First-principles data

r²SCAN run on Mg and Hf co-doped wurtzite AlN (16.7% and 16.7% of cation sites, respectively), (0001)-oriented film at +1% biaxial strain, single Al32Mg8Hf8N48 special quasirandom structure, monodomain (remark: not checked against measurements) finished: piezoelectric stress coefficient e33 = 2.62 C m⁻², piezoelectric stress coefficient e31 = -0.62 C m⁻², piezoelectric stress coefficient e15 = -0.20 C m⁻², clamped-film piezoelectric coefficient e31,f = -2.12 C m⁻²
r²SCAN run on wurtzite GaN with Si on 12.5% of the cation sites and compensating vacancies on 4.17% of the cation sites, stress-free, one quasi-random Ga40Si6N48 cell, single domain (remark: not checked against measurements) finished: piezoelectric stress coefficient e33 = 0.75 C m⁻², piezoelectric stress coefficient e31 = -0.36 C m⁻², piezoelectric stress coefficient e15 = -0.28 C m⁻², clamped-film piezoelectric coefficient e31,f = -0.54 C m⁻²
GGA-PBEsol run on wurtzite AlN with 25% Sc on the cation sublattice, (0001)-oriented film at -1% biaxial strain, single Al36Sc12N48 special quasirandom structure, monodomain (remark: not checked against measurements) finished: piezoelectric stress coefficient e33 = 2.03 C m⁻², piezoelectric stress coefficient e31 = -0.77 C m⁻², piezoelectric stress coefficient e15 = -0.35 C m⁻², clamped-film piezoelectric coefficient e31,f = -1.82 C m⁻²
r²SCAN run on polar orthorhombic ZrO2 whose cation sites are 6.25% La and 3.12% Ce, with 1.56% of the O sites vacant to compensate, no applied stress, random alloy modelled by one Zr29La2CeO63 SQS, single-domain, axis convention: 1 the longest axis, 3 parallel to P on the fluorite-referenced branch (remark: not checked against measurements) finished: piezoelectric stress coefficient e33 = -1.46 C m⁻², piezoelectric stress coefficient e31 = -1.54 C m⁻², piezoelectric stress coefficient e32 = -1.73 C m⁻², piezoelectric stress coefficient e15 = -0.27 C m⁻², piezoelectric stress coefficient e24 = 0.71 C m⁻²
r²SCAN run on polar orthorhombic (Pca21) Hf0.5Zr0.5O2 with Ce on 6.25% of the cation sites, film orientation (111), biaxial strain +1%, alloy model: one Hf15Zr15Ce2O64 SQS, domain state: single, tensor axes: 1 = long axis, 3 = P direction from the fluorite reference (remark: not checked against measurements) finished: piezoelectric stress coefficient e33 = -1.36 C m⁻², piezoelectric stress coefficient e31 = -2.25 C m⁻², piezoelectric stress coefficient e32 = -1.73 C m⁻², piezoelectric stress coefficient e15 = -0.34 C m⁻², piezoelectric stress coefficient e24 = 0.67 C m⁻²
DFT-LDA run on polar orthorhombic (Pca21) HfO2 with Ce on 18.8% of the cation sites, no applied stress, random alloy modelled by one Hf26Ce6O64 SQS, single-domain, axis convention: 1 the longest axis, 3 parallel to P on the fluorite-referenced branch (remark: not checked against measurements) finished: piezoelectric stress coefficient e33 = -1.40 C m⁻², piezoelectric stress coefficient e31 = -0.73 C m⁻², piezoelectric stress coefficient e32 = -1.11 C m⁻², piezoelectric stress coefficient e15 = 0.00 C m⁻², piezoelectric stress coefficient e24 = 0.73 C m⁻²
GGA-PBEsol run on wurtzite Al0.83Sc0.17N with 16.7% La on the cation sublattice, unstressed single-domain crystal, disorder represented by a single Al32Sc8La8N48 quasirandom cell (remark: not checked against measurements) finished: piezoelectric stress coefficient e33 = 2.16 C m⁻², piezoelectric stress coefficient e31 = -0.59 C m⁻², piezoelectric stress coefficient e15 = -0.58 C m⁻², clamped-film piezoelectric coefficient e31,f = -1.72 C m⁻²
r²SCAN+rVV10 run on oxygen-deficient ferroelectric o-phase Hf0.5Zr0.5O2 (Pca2_1), uncompensated, O-site vacancy fraction 1.56%, no applied stress, random alloy modelled by one Hf16Zr16O63 SQS, single-domain, axis convention: 1 the longest axis, 3 parallel to P on the fluorite-referenced branch (remark: not checked against measurements) finished: piezoelectric stress coefficient e33 = -1.69 C m⁻², piezoelectric stress coefficient e31 = -1.51 C m⁻², piezoelectric stress coefficient e32 = -1.63 C m⁻², piezoelectric stress coefficient e15 = -0.22 C m⁻², piezoelectric stress coefficient e24 = 0.68 C m⁻²
GGA-PBEsol run on wurtzite Al0.67Sc0.33N with 16.7% La on the cation sublattice, (0001)-oriented film at -3% biaxial strain, single Al24Sc16La8N48 special quasirandom structure, monodomain (remark: not checked against measurements) finished: piezoelectric stress coefficient e33 = 1.76 C m⁻², piezoelectric stress coefficient e31 = -0.72 C m⁻², piezoelectric stress coefficient e15 = -0.94 C m⁻², clamped-film piezoelectric coefficient e31,f = -1.64 C m⁻²
GGA-PBEsol run on Gd-doped polar orthorhombic ZrO2 (Pca2₁) with Gd on 6.25% of cation sites and charge-compensating vacancies on 1.56% of O sites, no applied stress, random alloy modelled by one Zr30Gd2O63 SQS, single-domain, axis convention: 1 the longest axis, 3 parallel to P on the fluorite-referenced branch (remark: not checked against measurements) finished: piezoelectric stress coefficient e33 = -1.13 C m⁻², piezoelectric stress coefficient e31 = -0.69 C m⁻², piezoelectric stress coefficient e32 = -1.52 C m⁻², piezoelectric stress coefficient e15 = -0.05 C m⁻², piezoelectric stress coefficient e24 = 0.87 C m⁻²
HSE run on Be and Si co-doped wurtzite AlN (8.33% and 8.33% of cation sites, respectively), unstressed single-domain crystal, disorder represented by a single Al40Be4Si4N48 quasirandom cell (remark: not checked against measurements) finished: piezoelectric stress coefficient e33 = 1.44 C m⁻², piezoelectric stress coefficient e31 = -0.56 C m⁻², piezoelectric stress coefficient e15 = -0.26 C m⁻², clamped-film piezoelectric coefficient e31,f = -0.98 C m⁻²
r²SCAN+rVV10 run on wurtzite ZnO with 16.7% Sr on the cation sublattice, unstressed single-domain crystal, disorder represented by a single Zn40Sr8O48 quasirandom cell (remark: not checked against measurements) finished: piezoelectric stress coefficient e33 = 1.35 C m⁻², piezoelectric stress coefficient e31 = -0.66 C m⁻², piezoelectric stress coefficient e15 = -0.51 C m⁻², clamped-film piezoelectric coefficient e31,f = -1.49 C m⁻²
DFT-LDA run on Mg and Mo co-doped wurtzite AlN (12.5% and 4.17% of cation sites, respectively), unstressed single-domain crystal, disorder represented by a single Al40Mg6Mo2N48 quasirandom cell (remark: not checked against measurements) finished: piezoelectric stress coefficient e33 = 2.08 C m⁻², piezoelectric stress coefficient e31 = -0.68 C m⁻², piezoelectric stress coefficient e15 = -0.31 C m⁻², clamped-film piezoelectric coefficient e31,f = -1.54 C m⁻²
DFT-LDA run on wurtzite ZnO with Ca on 8.33% of the cation sites, (0001) film at -1% biaxial strain, one quasi-random Zn44Ca4O48 cell, single domain (remark: not checked against measurements) finished: piezoelectric stress coefficient e33 = 1.30 C m⁻², piezoelectric stress coefficient e31 = -0.73 C m⁻², piezoelectric stress coefficient e15 = -0.54 C m⁻², clamped-film piezoelectric coefficient e31,f = -1.46 C m⁻²
r²SCAN+rVV10 run on oxygen-deficient ferroelectric o-phase Hf0.5Zr0.5O2 (Pca2_1), uncompensated, O-site vacancy fraction 4.69%, no applied stress, random alloy modelled by one Hf16Zr16O61 SQS, single-domain, axis convention: 1 the longest axis, 3 parallel to P on the fluorite-referenced branch (remark: not checked against measurements) finished: piezoelectric stress coefficient e33 = -2.02 C m⁻², piezoelectric stress coefficient e31 = -1.34 C m⁻², piezoelectric stress coefficient e32 = -1.55 C m⁻², piezoelectric stress coefficient e15 = -0.19 C m⁻², piezoelectric stress coefficient e24 = 0.67 C m⁻²
DFT-LDA run on Be and Ge co-doped wurtzite AlN (4.17% and 4.17% of cation sites, respectively), unstressed single-domain crystal, disorder represented by a single Al44Be2Ge2N48 quasirandom cell (remark: not checked against measurements) finished: piezoelectric stress coefficient e33 = 1.59 C m⁻², piezoelectric stress coefficient e31 = -0.64 C m⁻², piezoelectric stress coefficient e15 = -0.34 C m⁻², clamped-film piezoelectric coefficient e31,f = -1.11 C m⁻²
GGA-PBEsol run on Be-doped polar orthorhombic HfO2 (Pca2₁) with Be on 3.12% of cation sites and charge-compensating vacancies on 1.56% of O sites, film orientation (001), biaxial strain -2%, alloy model: one Hf31BeO63 SQS, domain state: single, tensor axes: 1 = long axis, 3 = P direction from the fluorite reference (remark: not checked against measurements) finished: piezoelectric stress coefficient e33 = -1.10 C m⁻², piezoelectric stress coefficient e31 = -0.80 C m⁻², piezoelectric stress coefficient e32 = -1.56 C m⁻², piezoelectric stress coefficient e15 = 0.08 C m⁻², piezoelectric stress coefficient e24 = 0.81 C m⁻²
DFT-LDA run on La-doped polar orthorhombic Hf0.5Zr0.5O2 (Pca2₁) with La on 6.25% of cation sites and charge-compensating vacancies on 1.56% of O sites, film orientation (111), biaxial strain +2%, alloy model: one Hf15Zr15La2O63 SQS, domain state: single, tensor axes: 1 = long axis, 3 = P direction from the fluorite reference (remark: not checked against measurements) finished: piezoelectric stress coefficient e33 = -1.49 C m⁻², piezoelectric stress coefficient e31 = -1.85 C m⁻², piezoelectric stress coefficient e32 = -1.90 C m⁻², piezoelectric stress coefficient e15 = -0.23 C m⁻², piezoelectric stress coefficient e24 = 0.76 C m⁻²
HSE run on wurtzite ZnO with 8.33% Mn on the cation sublattice, unstressed single-domain crystal, disorder represented by a single Zn44Mn4O48 quasirandom cell (remark: not checked against measurements) finished: piezoelectric stress coefficient e33 = 1.17 C m⁻², piezoelectric stress coefficient e31 = -0.57 C m⁻², piezoelectric stress coefficient e15 = -0.43 C m⁻², clamped-film piezoelectric coefficient e31,f = -1.15 C m⁻²
r²SCAN+rVV10 run on w-ZnO with 2.08% S on the anion sublattice, monodomain state, Zn48O47S cell at its equilibrium lattice parameters (remark: not checked against measurements) finished: piezoelectric stress coefficient e33 = 1.31 C m⁻², piezoelectric stress coefficient e31 = -0.66 C m⁻², piezoelectric stress coefficient e15 = -0.52 C m⁻², clamped-film piezoelectric coefficient e31,f = -1.34 C m⁻²
r²SCAN run on polar orthorhombic (Pca21) HfO2 with Sn on 3.12% of the cation sites, stress-free, one quasi-random Hf31SnO64 cell, single domain, axis 1 the long one and 3 along the polarization as counted from fluorite (remark: not checked against measurements) finished: piezoelectric stress coefficient e33 = -1.42 C m⁻², piezoelectric stress coefficient e31 = -2.11 C m⁻², piezoelectric stress coefficient e32 = -1.54 C m⁻², piezoelectric stress coefficient e15 = -0.35 C m⁻², piezoelectric stress coefficient e24 = 0.58 C m⁻²
GGA-PBEsol run on wurtzite ZnO with Na on 4.17% of the cation sites and Ga on 4.17% of the cation sites, stress-free, one quasi-random Zn44Na2Ga2O48 cell, single domain (remark: not checked against measurements) finished: piezoelectric stress coefficient e33 = 1.22 C m⁻², piezoelectric stress coefficient e31 = -0.61 C m⁻², piezoelectric stress coefficient e15 = -0.48 C m⁻², clamped-film piezoelectric coefficient e31,f = -1.23 C m⁻²
r²SCAN+rVV10 run on wurtzite AlN with Sc on 50% of the cation sites, (0001) film at 0% biaxial strain, one quasi-random Al24Sc24N48 cell, single domain (remark: not checked against measurements) finished: piezoelectric stress coefficient e33 = 3.94 C m⁻², piezoelectric stress coefficient e31 = -0.94 C m⁻², piezoelectric stress coefficient e15 = -0.12 C m⁻², clamped-film piezoelectric coefficient e31,f = -5.43 C m⁻²
GGA-PBEsol run on La:ZrO2 (polar Pca2_1, 12.5% cation substitution, dopants clustered on adjacent sites, compensating vacancies on 3.12% of O sites), at zero stress, Zr28La4O62 supercell without domain walls, tensor axes: 1 long axis, 3 along P (P = 0 in fluorite) (remark: not checked against measurements; the polar phase is strongly distorted) finished: piezoelectric stress coefficient e33 = 1.03 C m⁻², piezoelectric stress coefficient e31 = 0.80 C m⁻², piezoelectric stress coefficient e32 = -0.42 C m⁻², piezoelectric stress coefficient e15 = 0.49 C m⁻², piezoelectric stress coefficient e24 = 1.08 C m⁻²
DFT-LDA run on Gd-doped polar orthorhombic ZrO2 (Pca2₁) with Gd on 6.25% of cation sites and charge-compensating vacancies on 1.56% of O sites, film orientation (111), biaxial strain -1%, alloy model: one Zr30Gd2O63 SQS, domain state: single, tensor axes: 1 = long axis, 3 = P direction from the fluorite reference (remark: not checked against measurements; the polar phase is strongly distorted; functionals disagree widely) finished: piezoelectric stress coefficient e33 = 0.66 C m⁻²
r²SCAN+rVV10 run on polar orthorhombic (Pca21) Hf0.5Zr0.5O2 with Al on 6.25% of the cation sites and compensating vacancies on 1.56% of the O sites, (001) film at +1% biaxial strain, one quasi-random Hf15Zr15Al2O63 cell, single domain, axis 1 the long one and 3 along the polarization as counted from fluorite (remark: not checked against measurements) finished: piezoelectric stress coefficient e33 = -1.48 C m⁻², piezoelectric stress coefficient e31 = -1.98 C m⁻², piezoelectric stress coefficient e32 = -1.59 C m⁻², piezoelectric stress coefficient e15 = -0.34 C m⁻², piezoelectric stress coefficient e24 = 0.89 C m⁻²
r²SCAN+rVV10 run on wurtzite Al0.75Sc0.25N with 2.08% Lu on the cation sublattice, unstressed single-domain crystal, disorder represented by a single Al35Sc12LuN48 quasirandom cell (remark: not checked against measurements) finished: piezoelectric stress coefficient e33 = 2.24 C m⁻², piezoelectric stress coefficient e31 = -0.71 C m⁻², piezoelectric stress coefficient e15 = -0.28 C m⁻², clamped-film piezoelectric coefficient e31,f = -1.90 C m⁻²
r²SCAN+rVV10 run on Lu-doped polar orthorhombic Hf0.5Zr0.5O2 (Pca2₁) with Lu on 6.25% of cation sites and charge-compensating vacancies on 1.56% of O sites, film orientation (001), biaxial strain -2%, alloy model: one Hf15Zr15Lu2O63 SQS, domain state: single, tensor axes: 1 = long axis, 3 = P direction from the fluorite reference (remark: not checked against measurements) finished: piezoelectric stress coefficient e33 = -0.79 C m⁻², piezoelectric stress coefficient e31 = -0.55 C m⁻², piezoelectric stress coefficient e32 = -1.62 C m⁻², piezoelectric stress coefficient e15 = 0.02 C m⁻², piezoelectric stress coefficient e24 = 0.79 C m⁻²
r²SCAN run on polar orthorhombic (Pca21) Hf0.5Zr0.5O2 with La on 3.12% of the cation sites and Ta on 3.12% of the cation sites, no applied stress, random alloy modelled by one Hf15Zr15LaTaO64 SQS, single-domain, axis convention: 1 the longest axis, 3 parallel to P on the fluorite-referenced branch (remark: not checked against measurements) finished: piezoelectric stress coefficient e33 = -1.51 C m⁻², piezoelectric stress coefficient e31 = -2.21 C m⁻², piezoelectric stress coefficient e32 = -1.70 C m⁻², piezoelectric stress coefficient e15 = -0.34 C m⁻², piezoelectric stress coefficient e24 = 0.70 C m⁻²
DFT-LDA run on wurtzite GaN with La on 16.7% of the cation sites, (0001) film at 0% biaxial strain, one quasi-random Ga40La8N48 cell, single domain (remark: not checked against measurements) finished: piezoelectric stress coefficient e33 = 1.04 C m⁻², piezoelectric stress coefficient e31 = -0.58 C m⁻², piezoelectric stress coefficient e15 = -0.49 C m⁻², clamped-film piezoelectric coefficient e31,f = -0.97 C m⁻²
r²SCAN+rVV10 run on polar orthorhombic ZrO2 whose cation sites are 12.5% Gd and 6.25% Si, with 3.12% of the O sites vacant to compensate, no applied stress, random alloy modelled by one Zr26Gd4Si2O62 SQS, single-domain, axis convention: 1 the longest axis, 3 parallel to P on the fluorite-referenced branch (remark: not checked against measurements; the polar phase is strongly distorted; functionals disagree widely) finished: piezoelectric stress coefficient e33 = -0.50 C m⁻²
r²SCAN+rVV10 run on wurtzite AlN with Mg and Zr substituting for 25% and 25% of all cations, respectively, and successively filling neighboring (0001) planes, monodomain state, Al24Mg12Zr12N48 cell at its equilibrium lattice parameters (remark: not checked against measurements) finished: piezoelectric stress coefficient e33 = 1.54 C m⁻², piezoelectric stress coefficient e31 = -0.51 C m⁻², piezoelectric stress coefficient e15 = -0.46 C m⁻², clamped-film piezoelectric coefficient e31,f = -1.29 C m⁻²